| crystal | symmetry | system | theory | remark | Ω_rel for q = +1 with E_F at the valence-band maximum [Å³] | relaxation volume in charge state +1 with the Fermi level at the conduction band minimum [Å³] |
|---|---|---|---|---|---|---|
| beta-gallium oxide | C2/m | Cl_O–N_O pair, minimum-energy configuration at every charge state | DFT-r2SCAN | not checked against measurements | 11.9 | 19.1 |